First-principles data

Q: What does GAM give for InZnAu₄La (space group I-4m2) (cell parameters taken from SrAu₄ZnIn)?
A: The average DOS within approximately ±0.2 eV of the Fermi level is 0.488 states/eV per atom.

Task: estimate the LDA result for Ni₂CeB₂C (space group I4/mmm).
Answer: average DOS within approximately ±0.2 eV of the Fermi level 0.940 states/eV per atom

Q: What does BLYP give for Ga₄HgP₄Te (space group R3m) (ε_biax = -3.6% in the (0001) plane, all other strains zero)?
A: The average DOS within approximately ±0.2 eV of the Fermi level is 0.131 states/eV per atom.

Q: What does PBEsol give for Ga₂IrSc (space group Cmcm) (P = 4.5 GPa)?
A: The average DOS within approximately ±0.2 eV of the Fermi level is 0.585 states/eV per atom.

Q: What does r2SCAN give for α-FeSi₂ (+2% [001] uniaxial strain, lateral dimensions fixed)?
A: The average DOS within approximately ±0.2 eV of the Fermi level is 0.391 states/eV per atom, the mean magnitude of the group velocity on the Fermi surface is 2.588 10⁵ m/s, the strain energy per atom is 7.222 meV/atom and the uniaxial stress σ (positive in tension) is 9.214 GPa.

Task: estimate the TM result for LaNi2Si2 (space group I4/mmm).
Answer: average DOS within approximately ±0.2 eV of the Fermi level 0.769 states/eV per atom

Q: What does r2SCAN+SOC give for W₃V₂Ta (space group Amm2) (cell parameters taken from TaNb₂W₃)?
A: The average DOS within approximately ±0.2 eV of the Fermi level is 0.946 states/eV per atom.

Task: estimate the r2SCAN+rVV10 result for Ti₃Te (space group Pm-3n).
Answer: average DOS within approximately ±0.2 eV of the Fermi level 1.437 states/eV per atom

Q: What does r2SCAN give for ordered Sn₀.₄Si₀.₆ (space group Imm2) (cell parameters taken from Ge₂Si₃)?
A: The average DOS within approximately ±0.2 eV of the Fermi level is 0.076 states/eV per atom.

Q: What does SG4 give for LaAuZn2Sn (space group I4mm)?
A: The average DOS within approximately ±0.2 eV of the Fermi level is 0.413 states/eV per atom.

Task: estimate the optPBE-vdW result for Bi₂CuRuO₆ (space group R3) (P = 2 GPa) (remark: not the ground state).
Answer: average DOS within approximately ±0.2 eV of the Fermi level 0.379 states/eV per atom, spin polarisation of the electronic states near the Fermi level 0.98 % and largest single-site spin moment (m_max) 1.506 Bohr magnetons

Q: What does HSE06 give for CuRu₄Nb₃ (space group I4/mmm)?
A: The average DOS within approximately ±0.2 eV of the Fermi level is 0.183 states/eV per atom.

Task: estimate the r2SCAN result for rock-salt HfN (space group Fm-3m).
Answer: average DOS within approximately ±0.2 eV of the Fermi level 0.296 states/eV per atom and mean magnitude of the group velocity on the Fermi surface 11.15 10⁵ m/s

Q: What does rev-vdW-DF2 give for Pb₂CdAs₂ (space group R-3m) (cell parameters taken from CdSn₂As₂)?
A: The average DOS within approximately ±0.2 eV of the Fermi level is 0.268 states/eV per atom.

Task: estimate the r2SCAN+SOC result for Sr4ZnIn (space group P4/mmm).
Answer: average DOS within approximately ±0.2 eV of the Fermi level 0.766 states/eV per atom

Task: estimate the r2SCAN result for IrCoF₆ (space group R-3) (P = 3 GPa).
Answer: average DOS within approximately ±0.2 eV of the Fermi level 0.512 states/eV per atom, spin polarisation of the electronic states near the Fermi level -95.64 % and largest single-site spin moment (m_max) 2.839 Bohr magnetons

Q: What does HSE06 give for PtGeTe (space group Pmn21)?
A: The average DOS within approximately ±0.2 eV of the Fermi level is 0.087 states/eV per atom.

Task: estimate the TASK result for Ga₅PBi₂Sb₂ (space group R3m).
Answer: average DOS within approximately ±0.2 eV of the Fermi level 0.035 states/eV per atom

Task: estimate the PBEsol+SOC result for BaSrFe2S6 (space group Fm-3m).
Answer: average DOS within approximately ±0.2 eV of the Fermi level 0.796 states/eV per atom, largest single-site spin moment (m_max) 2.595 Bohr magnetons and largest orbital moment magnitude on any atom 0.062 Bohr magnetons

Q: What does optB88-vdW give for Mo₂WTa (space group Cmmm)?
A: The average DOS within approximately ±0.2 eV of the Fermi level is 0.444 states/eV per atom and the mean magnitude of the group velocity on the Fermi surface is 7.382 10⁵ m/s.

Task: estimate the r2SCAN result for V₂Hf₂CN₂ (space group Imm2).
Answer: average DOS within approximately ±0.2 eV of the Fermi level 0.535 states/eV per atom

Task: estimate the PBEsol result for Sc₂LaNC₂ (space group P-3m1).
Answer: average DOS within approximately ±0.2 eV of the Fermi level 0.953 states/eV per atom, Hill shear modulus 37.29 GPa, E_Hill 102.7 GPa, c11 204.4 GPa, c12 98.57 GPa and c13 102.0 GPa

Q: What does HSE12s give for NbS (space group Cm)?
A: The average DOS within approximately ±0.2 eV of the Fermi level is 0.145 states/eV per atom.

Task: estimate the PBEsol result for WNb (space group Cmmm).
Answer: average DOS within approximately ±0.2 eV of the Fermi level 0.612 states/eV per atom, mean magnitude of the group velocity on the Fermi surface 7.636 10⁵ m/s, orientationally averaged unscreened plasma frequency 8.177 eV and product of resistivity and electron mean free path, averaged over directions 6.713 10⁻¹⁶ Ω m²